Simulation summary

1. trigonal RbCoSbCl$_{6}$ (P312): r²SCAN+U+rVV10 shifted to the HSE06 gap direct-transition absorption onset at α = 1 × 10⁴ cm⁻¹ 3.47 eV, calculated energy difference ΔE (absorption onset minus band gap) 0.01 eV, direct-transition absorption onset at α = 10 × 10⁴ cm⁻¹ 3.49 eV, α$_{dir}$(589 nm) 0.00 per μm, maximum theoretical PV efficiency for a 0.5-micrometer-thick absorber (direct absorption only) 1.0 %
2. orthorhombic GdBiF$_{6}$ (gadolinium bismuth fluoride) (Amm2): r²SCAN shifted to the HSE06 gap direct-transition absorption onset at α = 1 × 10⁴ cm⁻¹ 6.56 eV, calculated energy difference ΔE (absorption onset minus band gap) 0.19 eV, direct-transition absorption onset at α = 10 × 10⁴ cm⁻¹ 7.03 eV, α$_{dir}$(589 nm) 0.00 per μm, maximum theoretical PV efficiency for a 0.5-micrometer-thick absorber (direct absorption only) 0.0 %